At the DFT (r2SCAN) level, CsTlK2S2 (Pmn21) (remark: doubtful: the cell and its end members may not have kept one structure) shows a mixing energy relative to CsKS and TlKS in the Pnma structure of 7.046 meV/atom.